Computed values

monoclinic HfO(SeO3) (C2/c, no. 15) | r²SCAN+D4 | shear modulus 28 GPa | Young modulus 65 GPa
I-Cu2WSe4 | HSE06 | E_f -0.40 eV/atom
rhombohedral Mg4MnO5 (R-3m, no. 166) | r²SCAN+U | site magnetic moment (max.) 4.21 μ_B | saturation magnetization 0.00 T | energy gain of the FM state over the most stable alternative spin configuration -78 meV per magnetic atom
tetragonal CaTi2NbIn2 (P4/mmm, no. 123), double counting: fixed, kelvin: 600 | r²SCAN+DMFT at 600 K with a fixed double counting, paramagnetic | energy gap from paramagnetic DMFT 0.0 eV | DFT+DMFT mass enhancement factor 1.13
monoclinic K2NaSbSeS3 (Cm, no. 8) | r²SCAN+rVV10 | shear modulus 10 GPa | Young modulus 26 GPa
YAlTeO6 (P-31c) | r2SCAN | lattice contribution to the thermal conductivity at 300 K, maximized over direction (Boltzmann equation, r2SCAN functional) 12.63 W m-1 K-1
rhombohedral CsAu3In6 (R-3m, no. 166) | r2SCAN | atomic volume 28.9 Å³ per atom
rhombohedral Cu3GeO4 (R3m, no. 160) | r2SCAN | atomic volume 11.7 Å³ per atom
cubic Na2MoO4 (Fd-3m, no. 227), (210)-oriented surface | r2SCAN | E_surf 0.62 J/m2
orthorhombic NiAlSi (Cmce, no. 64) | r2SCAN | ratio of the two largest principal plasma energies (smaller/larger) 0.99 | solar absorption efficiency of a flat surface 42 % | T_vis (daylight, 10 nm thick film) 26 % | LSPR quality factor −ε′/ε″ (λ = 800 nm) 0.25 | optical reflectivity at a wavelength of 800 nm 58 % | variation of reflectance R with polarisation at 800 nm 1 points
NaAg2 (Fd-3m) | revTPSS | density 6.50 g/cm3 | density of states at the Fermi level 0.27 per eV per atom
Li2O (Pnma) | HSE06 | theoretical band gap 7.49 eV [lab value: Li2O (Fm-3m): band gap 8.0 eV (single crystal)]